crystal	functional	remark	computed band gap energy by the Tauc method [eV]	n at 633 nm
non-crystalline 58.3HfO2–27.4SiO2–10.9Y2O3–3.4La2O3 (mol%)	r²SCAN with HSE06's shift	a learned potential made the glass	5.69	1.947